Calculated properties

| crystal | space group | system | functional | result |
|---|---|---|---|---|
| CGe2Si5 | P3m1, No. 156 | +0.75% [11-20]/[1-100] shear strain | DFT-PBEsol | density of states within about 0.2 eV of the Fermi level 0.095 states/eV per atom; energy relative to the unstrained cell 0.162 meV/atom; shear stress 0.397 GPa |
| YNi3Cu2 | P6/mmm | - | WC | density of states within about 0.2 eV of the Fermi level 0.684 states/eV per atom |